Formula, Symmetry, System, Method, Result, lab value
BKO₂, R-3c, -, LAK, lattice constant a 12.720 Å; lattice constant c 7.159 Å, "a = 12.79, c = 7.33 Å"
GeLi₂PbS₄, I-42m, structure relaxed at the r²SCAN level, G0W0 from r²SCAN, computed least direct gap 3.58 eV, -